Formula & Symmetry & System & Theory & Remark & Result \\
\hline
tetragonal ordered Mo0.5W0.5O3 & P4mm, #99 & - & r²SCAN & doubtful & hole effective mass (harmonic mean over directions) 1.599 m₀ \\
monoclinic SiGeS2Se2 & P21, #4 & - & rev-vdW-DF2 & doubtful & hole effective mass (harmonic mean over directions) 1.600 m₀ \\
rhombohedral CsIBr2 & R-3m, #166 & - & r²SCAN+SOC & - & hole effective mass (harmonic mean over directions) 1.815 m₀ \\
monoclinic MgAgInSe2S & Cm, #8 & - & N12 & - & hole effective mass (harmonic mean over directions) 0.883 m₀; polycrystalline shear modulus in the Voigt-Reuss-Hill approximation 15.96 GPa; isotropic Young's modulus in the Voigt–Reuss–Hill (VRH) scheme 43.31 GPa; largest normal-mode wavenumber at the simulation cell's Brillouin-zone center 309.4 1/cm; Poisson's ratio from the Hill-averaged bulk and shear moduli 0.357; polycrystalline longitudinal sound velocity 3.901 km/s \\
orthorhombic WSSe & Pnma, #62 & two-dimensional (2D) nanosheet, 1 layer & rVV10 & - & hole effective mass (harmonic mean over directions) 0.444 m₀ \\
tetragonal Ca2PdH4 & I4/mmm, #139 & - & r²SCAN & - & hole effective mass (harmonic mean over directions) 0.791 m₀ \\
monoclinic Zn3Si2GeP6 & C2, #5 & - & GGA-PBEsol & - & hole effective mass (harmonic mean over directions) 0.237 m₀; polycrystalline shear modulus in the Voigt-Reuss-Hill approximation 52.59 GPa; isotropic Young's modulus in the Voigt–Reuss–Hill (VRH) scheme 132.0 GPa; largest normal-mode wavenumber at the simulation cell's Brillouin-zone center 487.3 1/cm; mixing enthalpy with respect to P-4m2 ZnGeP2 and P-4m2 ZnSiP2 -0.478 meV atom⁻¹; Poisson's ratio from the Hill-averaged bulk and shear moduli 0.255 \\
alpha-BaHfP2O8 & - & - & mBEEF & doubtful & hole effective mass (harmonic mean over directions) 4.510 m₀ \\
LiAlSiGeO6 & P2 & - & DFT-LDA & - & hole effective mass (harmonic mean over directions) 2.363 m₀ \\
monoclinic ScInLa2Se6 & Pm, #6 & - & r²SCAN & - & hole effective mass (harmonic mean over directions) 0.521 m₀ \\
rhombohedral Pb4S2SeTe & R-3m, #166 & - & r²SCAN & doubtful & hole effective mass (harmonic mean over directions) 0.141 m₀ \\
monoclinic AgGaP2S6 & C2, #5 & - & TASK & - & hole effective mass (harmonic mean over directions) 0.943 m₀ \\
rhombohedral Li2HfCl6 & R-3, #148 & - & rVV10 & - & hole effective mass (harmonic mean over directions) 1.186 m₀; polycrystalline shear modulus in the Voigt-Reuss-Hill approximation 10.84 GPa; isotropic Young's modulus in the Voigt–Reuss–Hill (VRH) scheme 27.49 GPa; C11 49.42 GPa; C12 15.72 GPa \\
Sn5SiN8 & Pm & - & HSE & doubtful & hole effective mass (harmonic mean over directions) 1.681 m₀ \\
monoclinic ordered HfSe1.25S0.75 & Pm, #6 & - & r²SCAN+D3(BJ) & - & hole effective mass (harmonic mean over directions) 0.306 m₀; polycrystalline shear modulus in the Voigt-Reuss-Hill approximation 21.28 GPa; isotropic Young's modulus in the Voigt–Reuss–Hill (VRH) scheme 53.09 GPa; mixing enthalpy with respect to R-3m HfS2 and R-3m HfSe2 3.173 meV atom⁻¹; Poisson's ratio from the Hill-averaged bulk and shear moduli 0.248 \\
rhombohedral Si2S3 & R-3, #148 & - & r²SCAN+rVV10 & - & hole effective mass (harmonic mean over directions) 0.692 m₀ \\